Computed values

Calculations on the reaction O-H* + Si2Cl6 → O-Si(SiCl3)Cl2* + HCl (first ligand exchange; SiCl3 = trichlorosilyl) on α-quartz SiO₂(0001) (9.7 geminal silanols nm⁻²) (1.44 nm² surface cell) with r2SCAN+rVV10 yield a d(Si-O) of the new bond, product of 1.62 angstrom and a d(H-O) of the new bond, product of 0.97 angstrom.